{"compound": "Mo(C6H6)2 adsorbed on the Mo(110) surface", "method": "detailed balance with unit sticking on optB88-vdW//rev-vdW-DF2", "remark": "the same calculation in rev-vdW-DF2 missed its lab check on binding energies", "log₁₀ of the desorption rate coefficient in s⁻¹ at 300 °C": -0.4}
{"compound": "NiSi2", "space_group": "Fm-3m", "system": "Hf_{Si} defect", "method": "r²SCAN", "q_Bader(Hf) [e]": 1.59, "Hf magnetic moment [Bohr magnetons]": 0, "relaxation volume ΔV_rel [Å³]": 10.9, "nearest Hf–Ni separation [Å]": 2.47, "nearest Hf–Si separation [Å]": 2.74}
{"compound": "reaction Ir(EtCp)(cod)* → Ir(cyclo[CCH2CH2CHCHCH2CH2CH])(EtCp)* + H* on Ir(211) precovered with 7.7 NH per nm²", "system": "1.82 nm² cell, cod: 1,5-cyclooctadiene", "method": "RPBE//rev-vdW-DF2", "remark": "the clean surface was searched harder than the layer; it binds differently on the clean surface", "change in transition-state energy from the clean surface, with both energies relative to the gas [eV]": 2.72}
{"compound": "clean Y2O3(111) surface of the bixbyite phase", "system": "ligand transfer O* + SO2Cl2 → O-SO2Cl* + Cl*, which hands Cl to a top Y atom (originally bonded to 5 O), 1.94 nm² surface cell", "method": "r²SCAN+rVV10", "remark": "the saddle covers only a later part of the step", "Bader atomic charge of the reacting yttrium atom in the transition-state structure [e]": 2.21, "Bader atomic charge of the reacting oxygen atom in the transition-state structure [e]": -1.36, "Bader atomic charge of the reacting sulfur atom in the transition-state structure [e]": 3.15, "Bader atomic charge of the reacting chlorine atom in the transition-state structure [e]": -0.58}
{"compound": "a free-standing (101) film of 5 cation layers cut from tetragonal (P42/nmc) Hf0.5Zr0.5O2", "system": "indexed on a 3.6 × 3.6 × 5.2 Å cell, Hf and Zr in alternate planes, with 4 × (O added as a peroxide) on each face per 45 Å² cell", "method": "r²SCAN+rVV10", "remark": "not checked against measurements; it may have no barrier to the lower form; only metastable; the k-mesh can miss a band edge", "electron affinity (EA) at the higher-vacuum-level face [eV]": 4.19}
{"compound": "TiSi2", "space_group": "Cmcm", "system": "diffusion of interstitial Cd, a < c < b", "method": "r²SCAN", "μ(Cd) in the lowest-energy state [Bohr magnetons]": 0, "relaxation volume in the lowest-energy state [Å³]": 28.3, "shortest Cd-Si distance in the lowest-energy state [Å]": 2.50, "shortest Cd-Ti distance in the lowest-energy state [Å]": 2.75}
{"compound": "adsorbate-free Ge(100) with buckled Ge-Ge dimers in a p(2×2) arrangement", "system": "N atom (bonded to 2 C and Sn; one of 2 alike) of intact adsorbed Sn(NMe2)4, adsorbate coverage of 0.78 per nm²", "method": "r²SCAN on r²SCAN+rVV10 geometries", "remark": "at best metastable, as a reacted form is lower", "Bader atomic charge q(N) in the electronic ground state [e]": -1.27, "peak-to-peak variation of the initial-state nitrogen 1s shift among like atoms [eV]": 0.11}
{"compound": "reaction HI* → H* + I* on Ru(0001) precovered with 1.9 chd per nm²", "system": "1.59 nm² cell, chd: 1,3-cyclohexadiene", "method": "harmonic transition-state theory on optB88-vdW//rev-vdW-DF2", "remark": "the same calculation in rev-vdW-DF2 missed its lab check on clean surfaces' barriers; any barrier to entering the layer is left out; the saddle is mainly another motion than the bond's breaking", "log10(sr) at 300 °C, with sr the reactive sticking coefficient without blocking by the layer": 0.0}
{"compound": "β-Si3N4(0001) functionalized with 6.0 NH2 and 6.0 NH per square nanometer", "system": "reaction N-Zr(NEtMe)3* + NH3 + NH3 → N-Zr(NH2)(NEtMe)2* + HNEtMe + NH3 (co-reactant's ligand exchange; following N-H* + Zr(NEtMe)4 → N-Zr(NEtMe)3* + HNEtMe; the grafted Zr is bonded to one NH and one NH2 of the surface), 1.50 nm² supercell", "method": "HSE06-D3(BJ)//r²SCAN+rVV10 with a ωB97M-V cluster correction", "remark": "not checked against measurements", "reaction energy with reactants and products at infinite separation [eV]": 0.12, "energy change on going from infinitely separated reactants to surface-bound products, before any desorb [eV]": -0.35, "E_des, both gas-phase products [eV]": 0.47}
{"compound": "α-quartz SiO2", "space_group": "P3221", "system": "C on Si's site next to S on O's site, charge -1, spin 1/2, about C1 symmetry, nucleus: O with 1 C at 1.33 Å and 1 Si at 1.60 Å, 1.33 Å from the atom with the most spin", "method": "HSE", "remark": "a lower, rearranged state exists", "¹⁷O hyperfine coupling (Axx + Ayy + Azz)/3 [MHz]": -70.6, "¹⁷O anisotropic HFCC A_aniso (A∥ = A_iso + 2A_aniso) [MHz]": -14.1, "nuclear quadrupole coupling constant of ¹⁷O [MHz]": -10.3, "ηQ": 0.13, "Voronoi spin population of the atom [electrons]": 0.085, "s contribution to the site's PAW-sphere spin magnetisation [electrons]": 0.007}
{"compound": "reduction half-reaction [Te(OH)6] + 2 e⁻ ⇌ [TeO3]²⁻ + 3 H2O in aqueous solution", "method": "r²SCAN-D4/SMD//B3LYP-D4 with 12 explicit outer waters", "remark": "the method's mean absolute error on like measurements is 0.30 V", "E⁰ vs. standard hydrogen electrode [V]": 0.45}
{"compound": "In-Zn-O in the amorphous phase (In:Zn at. ratio 1:2)", "system": "O atom (bonded to 1 In and 3 Zn at 1.94 to 2.24 Å), undefected host, quenched structure no. 5", "method": "r²SCAN", "remark": "such values missed their lab check; a learned potential made the glass", "¹⁷O quadrupolar coupling constant C_Q [MHz]": -1.49, "asymmetry parameter η of the electric field gradient tensor": 0.76}
{"compound": "α-CaF2", "system": "V_{Ca} defect, spin magnetic moments of 1 and 0 μB in charge states +1 and 0, respectively", "method": "HSE", "remark": "such energies were too low in their lab check", "vertical photoluminescence energy for electron capture at charge +1 [eV]": 4.69, "optical ionization energy (vertical) for hole detrapping from charge +1 [eV]": 4.75}
{"compound": "initially bare Al(111), then modified (added Br: 3.6 per nm²)", "system": "recoil ejection of AlBr from the surface, kick along the outward normal to the group AlBr as a whole with ligands that it shared with its neighbours, which has 9 Al-Al and 1 Br-Al bonds to the surface and whose Al lies 2.66 Å below the highest atom, 0.83 nm² cell at 0 K, one trajectory after a recoil of 3.212 eV", "method": "r²SCAN molecular dynamics", "potential energy gained by the system at time 260.97 fs [eV]": 2.57, "potential energy gained by the system at time 373.94 fs [eV]": 2.51}
{"compound": "adsorbed CH3CH2I → adsorbed C2H5 + adsorbed I on Rh(111) bearing 2.5 Me-amd ligands per nm²", "system": "1.57 nm² cell, Me-amd: N,N'-dimethylacetamidinate", "method": "harmonic transition-state theory on rev-vdW-DF2", "remark": "this method missed its lab check on clean surfaces' barriers", "log10(kf/s⁻¹) at 200 °C": 8.7, "log10(kf/s⁻¹) at 300 °C": 9.3, "log10(kf/s⁻¹) at 400 °C": 9.7, "log₁₀(k_−1/s⁻¹), reverse step, per site with θ = 1 for each reacting adsorbate, T = 300 °C": -3.8}
{"compound": "(2×1)-reconstructed Si0.5Ge0.5(100) surface with every dimer atom capped by a single H", "system": "recoil ejection of Si from the surface, kick along the outward normal to the Si atom, which has 3 Si-Ge and 1 Si-Si bonds to the surface and lies 2.69 Å below the highest atom, 1.22 nm² cell at 0 K, one trajectory after a recoil of 11.6 eV", "method": "r²SCAN molecular dynamics", "potential energy gained by the system at time 6.16 fs [eV]": 1.48, "potential energy gained by the system at time 13.05 fs [eV]": 3.62, "potential energy gained by the system at time 19.52 fs [eV]": 4.13, "potential energy gained by the system at time 27.62 fs [eV]": 4.45, "potential energy gained by the system at time 36.2 fs [eV]": 5.28, "potential energy gained by the system at time 45.46 fs [eV]": 6.33}
{"compound": "lone Pt atom adsorbed on Cu(110) with both in-plane lattice constants expanded by 3%", "method": "transition-state theory on r²SCAN+rVV10", "remark": "not checked against measurements; the adatom is metastable, as it's lower once it enters or rearranges the surface", "per-path rate constant for hopping in the lowest-barrier direction at 25 °C [s⁻¹]": 11000, "per-path rate constant for hopping in the lowest-barrier direction at 100 °C [s⁻¹]": 510000, "per-path rate constant for hopping in the lowest-barrier direction at 250 °C [s⁻¹]": 3.8e+07, "per-path rate constant for hopping in the lowest-barrier direction at 400 °C [s⁻¹]": 4.1e+08}
{"compound": "isolated osmium adatom at a B step on Os(0001)", "method": "transition-state theory on PBEsol with r²SCAN+rVV10's prefactor", "remark": "the same calculation in r2SCAN+rVV10 missed its lab check on barriers", "hop frequency per pathway for crossing the descending step at 25 °C [s⁻¹]": 76, "hop frequency per pathway for crossing the descending step at 100 °C [s⁻¹]": 11000, "hop frequency per pathway for crossing the descending step at 250 °C [s⁻¹]": 3.1e+06, "hop frequency per pathway for crossing the descending step at 400 °C [s⁻¹]": 7.2e+07}
{"compound": "amorphous indium gallium zinc oxide with an atomic ratio of In:Ga:Zn = 1:4:1", "system": "102 O atoms, undefected host, quenched structure no. 4", "method": "r²SCAN", "remark": "not checked against measurements; a learned potential made the glass", "σ of the initial-state O 1s CLS over atoms [eV]": 0.41, "most negative O 1s core-level binding-energy shift from the average (initial-state approximation) [eV]": -0.86, "maximum ΔEB(O 1s) (initial-state, relative to the atoms' mean) [eV]": 0.89}
{"compound": "amorphous HfO2 with 6.7 F atoms/nm²", "system": "Si atom (bonded to 3 H and N; one of 3 alike) of intact adsorbed trisilylamine, adsorbate coverage of 0.84 per nm²", "method": "r²SCAN on r²SCAN+rVV10 geometries", "remark": "one small patch, and a learned potential made the glass; the surface is metastable, as it has a lower form", "Bader atomic charge q(Si) in the electronic ground state [e]": 2.72, "Bader charge on core-ionised Si, counting the hole's positive charge [e]": 1.94, "screening electrons gained by the adsorbate with the core hole (Bader count, which overstates charge transfer)": 0.13, "peak-to-peak variation of the initial-state silicon 2p3/2 shift among like atoms [eV]": 0.28}
{"compound": "silicon at the coincidence-lattice interface of rhodium (111) with the (0001) face of β-phase Si3N4", "system": "1.56 nm² of interface per solute atom, surface cell ratio 25:3, relative rotation 30°, residual Si3N4 strain 2% / 2%", "method": "r²SCAN", "remark": "not checked against measurements; an idealized interface, with no sites tried inside the Si3N4; the host has moments that may be an artifact; the fracture surfaces are metastable; includes a transfer of charge that parted faces wouldn't have", "ΔE_seg^s, bulk Rh substitutional site → Si3N4 fracture surface (negative if segregation is favored) [eV]": 1.31}
{"compound": "α-Al2O3", "space_group": "R-3c", "system": "C on Al's site next to C on Al's site, charge +3, spin 1/2, about C1 symmetry, nucleus: C with 3 O at 1.26 to 1.31 Å, part of the defect, 2.83 Å from the atom with the most spin", "method": "HSE", "¹³C hyperfine tensor eigenvalue with the smallest absolute value [MHz]": -0.96, "A(¹³C) principal value (second largest in magnitude) [MHz]": -1.06, "largest-magnitude principal value of the ¹³C hyperfine tensor [MHz]": 1.40, "core-polarization contribution to the ¹³C isotropic hyperfine coupling constant [MHz]": -0.03}
{"compound": "OH-terminated amorphous InGaZnO4 (6.9 OH nm⁻²)", "system": "band of the bend of OH bonded to Ga and In (the higher in wavenumber of 2 such; one mode per cell) at the reacting site before the step O-H* + O-MoO2Cl* → (O)2MoO2* + HCl (earlier: MoO2Cl2 binds at O-H and loses Cl as HCl), cell area 1.2 nm²", "method": "r²SCAN+rVV10", "remark": "not checked against measurements; one small patch, and a learned potential made the glass", "surface-normal component of the infrared intensity per cell [km/mol]": 0.4}
{"compound": "perovskite KTaO3", "system": "(110) film at 0% biaxial strain, space group Pm-3m, pseudocubic axes a ≤ b", "method": "GGA-PBEsol", "remark": "the same calculation in PBEsol on the r2SCAN+rVV10 structure missed its lab check", "optical dielectric constant along the a axis": 5.47, "ε∞ along b": 5.47, "optical permittivity ε∞ along c": 5.47}
{"compound": "gaseous BMe3(OMe2)", "system": "name: (dimethyl ether)trimethylboron", "method": "B2GP-PLYP-D3(BJ)//ωB97X-D3(BJ)", "remark": "not checked against measurements", "first vertical ionization energy [eV]": 9.74, "adiabatic ionisation energy [eV]": 8.22}
{"compound": "4H-SiC", "space_group": "P63mc", "system": "F on C's site next to Mg on Si's site, 4H polytype, charge 0, spin 1/2, on the hexagonal site of C and the quasi-cubic site of Si, about C1 symmetry, nucleus: Si with 4 C at 1.87 to 1.89 Å, 2.92 Å from the atom with the most spin", "method": "PBEsol on HSE06 geometries", "remark": "this charge is never the stable one; the isotropic part lacks core polarization", "A_iso(²⁹Si) [MHz]": -24.4, "²⁹Si dipolar hyperfine coupling T (A∥ = a_iso + 2T) [MHz]": -2.07}
{"compound": "amorphous indium gallium zinc oxide with an atomic ratio of In:Ga:Zn = 1:3:2", "system": "O atom (bonded to 2 Ga and 2 Zn; 3.99 Å from the defect) at interstitial H (charge +1; as a hydroxyl; nearest metals Zn at 2.3 Å, Ga at 2.3 Å, Zn at 2.8 Å, Ga at 2.9 Å and Ga at 3.0 Å)", "method": "r²SCAN", "remark": "such values missed their lab check; a learned potential made the glass; includes a lasting rearrangement of the glass; the sign means little, as η is near 1", "¹⁷O quadrupolar coupling constant C_Q [MHz]": 3.27, "asymmetry parameter η of the electric field gradient tensor": 0.92}
{"compound": "NbP", "space_group": "I41md", "system": "free-standing 0.67 nm thick (100) film, 4 atomic layers, with 2.6 F atoms/nm² adsorbed in an ordered layer on the top face, 300 K, current along [010]", "method": "PBEsol + non-self-consistent spin-orbit coupling on rescaled r²SCAN geometries", "remark": "not checked against measurements", "width-normalised ballistic conductance for a chemical potential shift of -0.2 eV [G₀/nm]": 3.83, "width-normalised ballistic conductance for a chemical potential shift of -0.1 eV [G₀/nm]": 3.29, "width-normalised ballistic conductance for a chemical potential shift of +0.1 eV [G₀/nm]": 3.71, "width-normalised ballistic conductance for a chemical potential shift of +0.2 eV [G₀/nm]": 3.06}
{"compound": "fluorinated MgO(111), with 13.1 bridging F per nm²", "system": "recoil ejection of Mg from the surface, out-of-plane outward kick to Mg, surface bonds 3 Mg-O and 3 Mg-F, 0.96 Å below the highest atom, 0.91 nm² cell, T 0 K", "method": "r²SCAN molecular dynamics", "remark": "not checked against measurements; it probably has to squeeze past another atom; from the kinematics of one elastic head-on hit from behind, so not a sputtering threshold", "minimum He ion energy needed to transfer the threshold recoil energy [eV]": 32.9, "minimum Ne ion energy needed to transfer the threshold recoil energy [eV]": 16.1, "minimum Ar ion energy needed to transfer the threshold recoil energy [eV]": 17.0, "minimum Kr ion energy needed to transfer the threshold recoil energy [eV]": 22.9, "minimum Xe ion energy needed to transfer the threshold recoil energy [eV]": 30.3, "electron beam energy at the knock-on threshold [keV]": 154}
{"compound": "rutile GeO2", "system": "Rh_{Ge} defect, most favourable atomic arrangement for each defect charge", "method": "HSE", "remark": "not checked against measurements", "(1+/0) level relative to the valence band maximum [eV]": 0.69, "d(ET − EV)/dp, +1/0 level [meV/GPa]": -2, "pressure coefficient of the energy separation from the (+1/0) level up to the CBM [meV/GPa]": 54}
{"compound": "gas-phase ligand exchange between WO2Cl2 and SiH2Cl2 to form WH(O)2Cl and SiHCl3", "method": "CCSD(T)//ωB97X-D3(BJ)", "remark": "not checked against measurements", "molar reaction enthalpy ΔrH at T = 298 K [kJ mol⁻¹]": 34.6}
{"compound": "ordered Mg0.25Zn0.75Se", "space_group": "P-43m", "system": "Sb_{Mg} defect, chemically ordered alloy", "method": "r²SCAN with HSE06 band edges", "remark": "the host's gap may be too narrow", "(2+/1+) level relative to the valence band maximum [eV]": 0.56, "(2+/1+) level's depth below the conduction band minimum [eV]": 2.07, "(1+/0) level relative to the valence band maximum [eV]": 2.07, "(1+/0) level's depth below the conduction band minimum [eV]": 0.57, "(0/1-) level relative to the valence band maximum [eV]": 2.51, "(0/1-) level's depth below the conduction band minimum [eV]": 0.13}